Calculated properties

- MnGaGe (P4/nmm): r2SCAN shear modulus 42.9 GPa, Young's modulus 108 GPa, Poisson ratio 0.26, density 6.75 g/cm³, hydrostatic bulk modulus 74.7 GPa, universal anisotropy index 0.59
- LaPdIn4 (Cmcm): r2SCAN shear modulus 32.2 GPa, Young's modulus 83.9 GPa, Poisson ratio 0.30, density 8.08 g/cm³, hydrostatic bulk modulus 70.9 GPa, universal anisotropy index 0.50
- La4RuAu3 (Pm): r2SCAN shear modulus 18.8 GPa, Young's modulus 51.6 GPa, Poisson ratio 0.37, density 9.66 g/cm³, hydrostatic bulk modulus 66.7 GPa, universal anisotropy index 0.34
- Sc3Ru2Zn (P4/mmm): r2SCAN shear modulus 52.2 GPa, Young's modulus 136 GPa, Poisson ratio 0.30, density 6.52 g/cm³, hydrostatic bulk modulus 115 GPa, universal anisotropy index 0.11